First-principles data

compound & space group & case & functional & remark & result \\
\hline
rutile magnesium fluoride & - & substitutional lithium impurity at the magnesium site & r2SCAN with HSE06 band edges & further charges may be stable & ε(-1/0) − E$_v$ 2.89 eV; E$_c$ − ε(-1/0) 6.58 eV \\
C$_{10}$H$_8$CoN$_6$O$_4$S$_2$(011) surface & P-1 & top layer half a plane of S, then half a plane of CN, half a plane of Co, half a plane of CN, half a plane of S and HO, from the bulk band edges & r2SCAN+rVV10 & - & ionization energy 5.49 eV \\
RuAsP & Pmn2$_1$ & substitutional silicon impurity at the phosphorus site, growth conditions giving the lowest defect formation energy & r2SCAN with HSE06 band edges & - & formation energy for E$_F$ in the middle of the band gap 0.88 eV \\
MgSnN$_2$ (magnesium tin nitride) & I-42d & hydrogen interstitial defect, growth conditions giving the lowest defect formation energy & r2SCAN with HSE06 band edges & - & defect formation energy at the valence band maximum (q = +1) -0.74 eV; defect formation energy at the valence band maximum (q = 0) 1.41 eV \\
Y$_2$SnSe$_4$(100) surface & C2/m & top layer half a plane of Sn, then Se & r2SCAN+rVV10 & - & isotropic part of the surface stress tensor (positive for tension) 0.1 N/m \\
beta-silicon nitride & - & substitutional germanium impurity at the silicon site paired with a substitutional germanium impurity at the silicon site & HSE06 hybrid DFT & - & μ$_{spin}$(q = 0) 0 μ_B; μ$_{spin}$(q = -2) 0 μ_B \\
CrMoF$_6$(01-12) surface & R-3 & top layer F, then 2 F, from the bulk band edges & HSE06 hybrid DFT & - & ionization energy 7.79 eV \\
RuO$_3$ (ruthenium trioxide) & P6$_3$22 & (0001) surface, top layer half a plane of O, then Ru & r2SCAN meta-GGA & - & work function 6.50 eV \\
NpAl$_2$(110) surface & Fd-3m & top layer half a plane of Al, then NpAl & r2SCAN meta-GGA & - & isotropic part of the surface stress tensor (positive for tension) 0.7 N/m \\
Ga$_2$O$_3$ (gallium oxide) & C2/m & Pd$_{\mathrm{i}}$ migration, β-phase, q=+2 & HSE06 hybrid DFT & - & barrier to migration in the [0 1 0] direction 1.14 eV \\
M-LiTa$_3$O$_8$ & - & vacancy on the oxygen sublattice, frac. coords [0.15, 0.05, 0.06], Wyckoff symbol 8f & r2SCAN with HSE06 band edges & further charges may be stable & ZPL position for hole capture by a center of charge +1 3.76 eV; Franck–Condon relaxation energy on hole trapping by the +1 charge state 1.41 eV; average vibrational quantum for hole capture by a center of charge +1 59 meV; Huang–Rhys factor S (lower bound, hole capture, q = +1) 24.1; classical barrier ΔE$_b$ for non-radiative hole capture in the +1 charge state 0.97 eV; emission peak energy for radiative hole capture in charge state +1 2.34 eV \\
2H-molybdenum diselenide & - & substitutional fluorine impurity at the selenium site & HSE06 hybrid DFT & The perfect crystal gains by a distortion that a defect or a carrier set off in another calculation, so it is probably unstable at 0 K, and these numbers are for the undistorted form & ε(0/+1) − E$_v$ 0.52 eV; E$_c$ − ε(0/+1) 0.95 eV \\
SrCaYRuO6 & Pc & (011) surface, ending in half a plane of Y over CaO, from the bulk band edges & r2SCAN meta-GGA & - & ionization energy 3.35 eV \\
Sr$_6$CaHf(BO$_3$)$_6$ & R-3 & substitutional lanthanum impurity at the calcium site & r2SCAN with HSE06 band edges & further charges may be stable & number of singly occupied orbitals in the +1 charge state 0.00; number of singly occupied orbitals in the 0 charge state 1 \\
hexagonal gallium(II) sulfide & - & vacancy on the gallium sublattice & r2SCAN+rVV10 with HSE06 band edges & further charges may be stable & ε(-1/0) − E$_v$ 0.32 eV; E$_c$ − ε(-1/0) 2.01 eV; ε(-3/-1) − E$_v$ 2.30 eV; E$_c$ − ε(-3/-1) 0.03 eV \\
1T-vanadium diselenide & - & selenium diffusion via vacancies, path: the easiest & r2SCAN+rVV10 on a learned potential's paths & - & migration barrier 1.28 eV \\